First-principles data

Within DFT-PBE, the (110) surface of Co (Fm-3m) (8.7 Å film) is found to have an average nearest-neighbor distance of 2.389 Å, a slab thickness between the outermost nuclei of 7.220 Å and a shortest interatomic distance d_min of 2.358 Å.
Within DFT-PBEsol, a (0001)-oriented film of Mo3 Sn1 (ca. 9 Å thick, outermost tin exchanged for cadmium) is found to have an average nearest-neighbor distance of 2.658 Å, a height difference Δz between the highest and lowest atoms of 7.610 Å and a nearest-neighbour separation between a substitutional atom and the host film of 2.892 Å.